Simulation summary

| crystal | space group | theory | remark | result |
|---|---|---|---|---|
| Bi2CrPaO6 | P1 | r2SCAN+U | - | mean Cr spin magnetic moment including the spin polarization it induces 3 μ_B |
| TlTiF4 | C2/c, No. 15 | r2SCAN+U | - | mean Ti spin magnetic moment including the spin polarization it induces 1 μ_B |
| Sr2MnTiO6 | P4/mmm | r2SCAN | - | mean Mn spin magnetic moment including the spin polarization it induces 2.94 μ_B |
| double perovskite NaBa2OsO6 | - | r2SCAN | - | mean Os spin magnetic moment including the spin polarization it induces 0.98 μ_B |
| KIrHCl6 | P1, No. 1 | r2SCAN+rVV10 | - | mean Ir spin magnetic moment including the spin polarization it induces 1 μ_B |
| Li3In3RhO8 | R-3m, No. 166 | r2SCAN | - | mean Rh spin magnetic moment including the spin polarization it induces 1 μ_B |
| NaAg2AlF8 | C2/m, No. 12 | r2SCAN | - | mean Ag spin magnetic moment including the spin polarization it induces 1 μ_B |
| NdCo2Ge2 | I4/mmm | r2SCAN | With all its spins parallel, the crystal lies 32 meV per spin above this order in r2SCAN, which is far less than in the model. So its spins don't follow the model, and none of these values can be relied on | mean Co spin magnetic moment including the spin polarization it induces 0.97 μ_B |
| Co2RhSi2 | P4/mbm, No. 127 | r2SCAN | - | mean Co spin magnetic moment including the spin polarization it induces 0.63 μ_B |
| Cs2Cu2CrS4 | P42/mcm, No. 132 | r2SCAN | - | mean Cr spin magnetic moment including the spin polarization it induces 2 μ_B |
| Sr2CoTcO6 | P-1, No. 2 | r2SCAN+U | Some of its fitted couplings may be false, so none of these values can be relied on | mean Co spin magnetic moment including the spin polarization it induces 3 μ_B; mean Tc spin magnetic moment including the spin polarization it induces 1 μ_B |
| CuAuO2 | R-3m | r2SCAN | - | mean Cu spin magnetic moment including the spin polarization it induces 1.65 μ_B |
| GdInO3 | Pnma, No. 62 | r2SCAN | - | mean Gd spin magnetic moment including the spin polarization it induces 7 μ_B |
| Rb2FeBr4 | P-1 | r2SCAN+U+rVV10 | - | mean Fe spin magnetic moment including the spin polarization it induces 4 μ_B |
| Mn(C3H6O)2(SCN)2 | P-1, No. 2 | r2SCAN+rVV10 | - | mean Mn spin magnetic moment including the spin polarization it induces 5 μ_B |
| CuNiPdSe4 | Imma | r2SCAN | - | mean Ni spin magnetic moment including the spin polarization it induces 0.94 μ_B |
| Cs3MnF5 | I4/mcm, No. 140 | r2SCAN+U | - | mean Mn spin magnetic moment including the spin polarization it induces 5 μ_B |
| La2MnO6 | C2/c, No. 15 | r2SCAN+U | - | mean Mn spin magnetic moment including the spin polarization it induces 1 μ_B |
| Ba2MnHfTe5 | Cmc21, No. 36 | r2SCAN | - | mean Mn spin magnetic moment including the spin polarization it induces 4.92 μ_B |
| Co(BF4)F | C2/c, No. 15 | r2SCAN+U | - | mean Co spin magnetic moment including the spin polarization it induces 3 μ_B |
| ScTiAs2 | R-3m, No. 166 | r2SCAN | - | mean Ti spin magnetic moment including the spin polarization it induces 0.47 μ_B |
| Sr3Cr2MoO9 | P-3m1 | r2SCAN | - | mean Cr spin magnetic moment including the spin polarization it induces 2.84 μ_B |
| Rb2IrF6 | P-3m1 | r2SCAN | - | mean Ir spin magnetic moment including the spin polarization it induces 1 μ_B |
| Cs2ReClF5 | I4mm, No. 107 | r2SCAN | - | mean Re spin magnetic moment including the spin polarization it induces 3 μ_B |